Simulation summary

Q: What does r²SCAN give for wurtzite GaN with 8.33% of the anions replaced by P (no external stress, supercell composition Ga48P4N44) (remark: not checked against measurements)?
A: The electromechanical coupling coefficient k_t² is 1.1 %.

Q: What does binary-encounter-Bethe (BEB) theory on G0W0 levels//ωB97X-D3(BJ) give for gaseous ReOBr (name: bromooxorhenium) (remark: not checked against measurements)?
A: The total electron impact ionisation cross-section at 70 eV is 11.3 Å², the total electron impact ionisation cross-section at 100 eV is 10.9 Å², the total electron impact ionisation cross-section at 200 eV is 8.61 Å², the total electron impact ionisation cross-section at 500 eV is 5.06 Å² and the total electron impact ionisation cross-section at 1000 eV is 3.07 Å².

Task: estimate the r²SCAN result for an O atom (bonded to 1 In, 1 Ga and 1 Zn; 3.22 Å from the defect) at an O vacancy (charge +2; the missing O was bonded to 3 In; nearest metals In at 2.3 Å, In at 2.4 Å, In at 2.5 Å, Zn at 3.2 Å and In at 3.4 Å) in amorphous In-Ga-Zn oxide (In:Ga:Zn = 2:1:2) (remark: not checked against measurements; a learned potential made the glass; includes a lasting rearrangement of the glass; without the cell's charged background, about 0.2 eV higher per unit of positive charge; with the core hole its sign may differ).
Answer: initial-state contribution to the O 1s binding energy shift from the average over O atoms in the defect-free film -0.29 eV and change in the atom's initial-state O 1s binding energy on introducing the defect 0.24 eV

Q: What does r²SCAN+rVV10 give for wurtzite GaN with Be on 4.17% of the cation sites and Zr on 4.17% of the cation sites (stress-free, one quasi-random Ga44Be2Zr2N48 cell) (remark: not checked against measurements)?
A: The a-axis length is 3.181 angstrom and the lattice constant c is 5.165 angstrom.